DFT results

Formula	Case	Method	Remark	ΔE_seg for the lowest-energy segregation site, bulk RuAl substitutional reference (negative = attractive) [eV]
Al substituting for Ru at the Σ9 (221)[1-10] symmetric tilt grain boundary in CsCl-type RuAl	one antisite atom per 0.80 nm²	r2SCAN	not checked against measurements	-0.70